A vanadium-for-Hf substitution in monoclinic HfO$_2$ in P2$_1$/c, #14 (charge 0, spin 1/2, about C1 symmetry, nucleus: Hf with 7 O at 2.03 to 2.26 Å, 3.19 Å from the atom with the most spin) was studied in r²SCAN on HSE06 geometries, where its net spin on the atom (in its Voronoi cell) equals 0.001 electrons.
A Ga–C defect pair ($\mathrm{Ga_{Si}}$–$\mathrm{C_{Si}}$) in 4H-SiC (4H polytype, charge 0, spin 1/2, on the hexagonal site of Si and the quasi-cubic site of Si, about Cs symmetry, nucleus: Si with 4 C at 1.87 to 1.93 Å, 1.93 Å from the atom with the most spin, mean of 2 alike) was studied in r²SCAN on HSE06 geometries, where its net spin on the atom (in its Voronoi cell) equals 0.003 electrons.